Simulation summary

According to HSE06 hybrid DFT, an indium-site vacancy (VIn) in bixbyite In<sub>2</sub>O<sub>3</sub> (No. 206) (charge 0, spin 1/2, on the In site with 6 O at a mean 2.19 Å, about C2 symmetry, nucleus: In with 6 O at 2.10 to 2.31 Å, 4.47 Å from the atom with the most spin, mean of 2 alike) (remark: the isotropic part lacks core polarization) has an isotropic hyperfine coupling constant a<sub>iso</sub> for ¹¹⁵In of -2.26 MHz and a ¹¹⁵In anisotropic HF coupling A<sub>aniso</sub> (A∥ = A<sub>iso</sub> + 2A_aniso) of 0.14 MHz. At the HSE06 hybrid DFT level, Tc on Ga's site in InGaZnO4 (P2/m) (Ga and Zn ordered in rows, charge +3, spin 1/2, about Cs symmetry, nucleus: In with 6 O at 2.11 to 2.37 Å, 3.7 Å from the atom with the most spin, mean of 2 alike) (remark: the isotropic part lacks core polarization) shows an isotropic hyperfine coupling constant a<sub>iso</sub> for ¹¹⁵In of 6.07 MHz and a ¹¹⁵In anisotropic HF coupling A<sub>aniso</sub> (A∥ = A<sub>iso</sub> + 2A_aniso) of 1.01 MHz.